First-principles data

With r2SCAN, we obtain for Ge$_2$P$_2$S [Cmc2$_1$] a net magnetization of 0.00 μ_B/atom.
With r2SCAN, we obtain for RaAgAu [P63/mmc] a net magnetization of 0.00 μ_B/atom.
Calculations on W2Te3O15 [P2/c] with r2SCAN yield a net magnetization of 0.00 μ_B/atom.
With r2SCAN+rVV10, we obtain for NaRu$_2$As$_2$ [I4/mmm] a net magnetization of 0.00 μ_B/atom.
With r2SCAN, we obtain for MgAuIn [Pnma] a net magnetization of 0.00 μ_B/atom.
Calculations on NbCuZn$_6$ [Fm$\bar{3}$m] with r2SCAN yield a net magnetization of 0.00 μ_B/atom.
Calculations on LiSc$_2$Ir [P4/mmm] with PBEsol yield a net magnetization of 0.00 μ_B/atom.
Calculations on Pd$_3$InBiSe$_2$ [R$\bar{3}$m] with PBE yield a net magnetization of 0.00 μ_B/atom.
Calculations on BaBr$_2$F [C2/c] with r2SCAN+rVV10 yield a net magnetization of 0.00 μ_B/atom.
With r2SCAN+rVV10, we obtain for Cs$_2$MgMnBr$_6$ [Fm$\bar{3}$m] a net magnetization of 0.00 μ_B/atom.
With HSE06+D3, we obtain for indium selenochloride (InSeCl) [Cm] a net magnetization of 0.00 μ_B/atom.
Calculations on Lu3In [P63/mmc] with r2SCAN (remark: the magnetic order is undecided) yield a net magnetization of 0.00 μ_B/atom.